* amorphous InGaZnO4 (cooled at 270 K/ps), Ga atom (neighbours O at 1.80, 1.88 and 1.89 Å; H at 1.61 Å; nearest metal Zn at 2.88 Å; 1.61 Å from the defect) at an O vacancy holding one H (charge +1; as H on metal; the missing O was bonded to 1 In and 2 Ga; nearest metals Ga at 1.8 Å, Ga at 2.0 Å, In at 2.5 Å, In at 3.2 Å and Zn at 3.2 Å): r²SCAN (remark: not checked against measurements; a learned potential made the glass; includes a lasting rearrangement of the glass; without the cell's charged background, about 0.2 eV higher per unit of positive charge; with the core hole its sign may differ) Ga 1s binding energy shift without final-state effects, relative to the Ga average in the defect-free film 0.88 eV, initial-state chemical shift of the Ga 1s XPS binding energy from the same atom's defect-free value 0.60 eV